First-principles data

compound, system, theory, remark, shortest edge of the pseudocubic cell [Å], middle edge of the pseudocubic cell [Å], longest edge of the pseudocubic cell [Å]
V-doped t-ZrO2 (P42/nmc) with 12.5% of cation sites substituted and 3.12% of cation sites vacant for charge compensation, "zero stress, one Zr27V4O64 special quasirandom structure (SQS)", DFT (r2SCAN), "not checked against measurements; the tetragonal cell is distorted, and is tetragonal only on average", 5.078, 5.081, 5.281
tetragonal P42/nmc HfO2 with Ce substituting 12.5% of the cations, "Hf28Ce4O64 SQS supercell, one configuration, matched to the polar phase's (111) plane at 0% biaxial strain, own lowest-energy orientation", DFT (PBEsol), "not checked against measurements; the tetragonal cell is distorted, and is tetragonal only on average", 5.112, 5.126, 5.179
magnesium-doped tetragonal Hf0.5Zr0.5O2 (space group P42/nmc) with Mg on 3.12% of its cation sites and compensating vacancies on 1.56% of its O sites, "Zr16Hf15MgO63 SQS supercell, one configuration, matched to the polar phase's (111) plane at 0% biaxial strain, own lowest-energy orientation", DFT (PBEsol), not checked against measurements, 5.055, 5.059, 5.168
"ZrO2:Sc (Pca2₁, 6.25% cation-site substitution, 1.56% of O sites vacant for charge balance)", "Zr30Sc2O63 SQS supercell, one configuration, matched to the polar phase's (001) plane at +2% biaxial strain, own lowest-energy orientation", DFT (PBEsol), not checked against measurements, 4.989, 5.151, 5.351
"t-ZrO2 (space group P42/nmc) with 6.25% Ge placed in adjacent cation planes in turn, the planes perpendicular to b of the polar phase", "Zr30Ge2O64 periodic cell, no epitaxial constraint, relaxed lattice", r²SCAN+rVV10, not checked against measurements, 5.073, 5.074, 5.173
tetragonal P42/nmc HfO2, "in-plane lattice fixed to the polar phase's (101) plane at +2% biaxial strain, most stable orientation of this phase", DFT (r2SCAN), "not checked against measurements; the tetragonal cell is distorted, and is tetragonal only on average", 5.051, 5.130, 5.199
tetragonal P42/nmc ZrO2 with Ti substituting 6.25% of the cations, "Zr30Ti2O64 SQS supercell, one configuration, matched to the polar phase's (001) plane at +1% biaxial strain, own lowest-energy orientation", r²SCAN+rVV10, "not checked against measurements; the tetragonal cell is distorted, and is tetragonal only on average", 5.060, 5.091, 5.317
"(Y, Ga)-codoped ZrO2 in the antipolar Pbca structure (6.25% and 6.25% cation substitution, respectively, with compensating vacancies at 3.12% of O sites)", "zero stress, one Zr28Y2Ga2O62 special quasirandom structure (SQS)", DFT-LDA, not checked against measurements, 5.019, 5.059, 5.156
tetragonal (P42/nmc) Hf0.5Zr0.5O2 with Gd on 18.8% of the cation sites and compensating vacancies on 4.69% of the O sites, "stress-free, one quasi-random Hf13Zr13Gd6O61 cell", hybrid DFT (HSE06), "not checked against measurements; the tetragonal cell is distorted, and is tetragonal only on average; nearer to cubic than to tetragonal", 5.148, 5.158, 5.158
monoclinic P21/c HfO2 co-doped with Al (6.25%) and Ta (6.25%) on the cation sublattice, "zero stress, one Hf28Al2Ta2O64 special quasirandom structure (SQS)", hybrid DFT (HSE06), not checked against measurements, 5.096, 5.121, 5.300
tetragonal P42/nmc HfO2 with Ce substituting 6.25% of the cations, "Hf30Ce2O64 SQS supercell, one configuration, matched to the polar phase's (111) plane at -1% biaxial strain, own lowest-energy orientation", DFT-LDA, "not checked against measurements; the tetragonal cell is distorted, and is tetragonal only on average", 5.111, 5.116, 5.190
monoclinic P21/c HfO2 with 12.5% of the cation sites substituted by Ta and 3.12% left vacant for charge compensation, "zero stress, one Hf27Ta4O64 special quasirandom structure (SQS)", DFT (PBEsol), not checked against measurements, 5.082, 5.165, 5.251
"HfO2:Al (Pca2₁, 6.25% cation-site substitution, 1.56% of O sites vacant for charge balance)", "Hf30Al2O63 SQS supercell, one configuration, matched to the polar phase's (001) plane at -2% biaxial strain, own lowest-energy orientation", r²SCAN+rVV10, not checked against measurements, 4.898, 5.118, 5.239
monoclinic Hf0.5Zr0.5O2 (P21/c), "Hf16Zr16O64 SQS supercell, one configuration, matched to the polar phase's (011) plane at 0% biaxial strain, own lowest-energy orientation", r²SCAN+rVV10, not checked against measurements, 5.098, 5.250, 5.400
polar orthorhombic (Pca21) Hf0.5Zr0.5O2 with Ce on 6.25% of the cation sites, "clamped to the polar phase's (001) plane at +2% biaxial strain, in its own lowest orientation, one quasi-random Hf15Zr15Ce2O64 cell", DFT-LDA, not checked against measurements, 4.956, 5.125, 5.319
monoclinic (P21/c) ZrO2 with Mn on 6.25% of the cation sites and compensating vacancies on 3.12% of the O sites, "stress-free, one quasi-random Zr30Mn2O62 cell", DFT (r2SCAN), not checked against measurements, 5.161, 5.217, 5.328